Computed values

Cd2Hg4STe5 [P3m1, No. 156] (uniaxial strain ε = +1% along [1-100]) was studied in r2SCAN, where its volume equals 33.8 Å³ per atom.
K5H4F [Immm] was studied in PBEsol, where its calculated smallest direct gap equals 3.561 eV.
CsLi2As [R-3m, No. 166] was studied in PET-MAD-S 1.6 (machine-learned potential), where its volume equals 27.3 Å³ per atom.
Within HSE06, LaSn2 [Fd-3m] is found to have a formation energy of -0.49 eV per atom.